Computed values

1. InGaZnO4 with an amorphous structure, Ga atom (bonded to 4 O; 2.68 Å from the defect) at interstitial H (charge -1; as a hydroxyl; nearest metals Ga at 2.4 Å, Ga at 2.5 Å, Ga at 2.7 Å, In at 2.8 Å and Ga at 2.9 Å): r2SCAN (remark: not checked against measurements; a learned potential made the glass; it may ionize in a larger cell; metals trap two of the electrons, and in HSE06 such forms are almost never as stable as charge +1; without the cell's charged background, about 0.2 eV higher per unit of positive charge; with the core hole its sign may differ) initial-state ΔBE(Ga 1s) vs. the Ga mean in the defect-free film 0.12 eV, Ga 1s binding energy shift without final-state effects, relative to the same atom in the absence of the defect 0.09 eV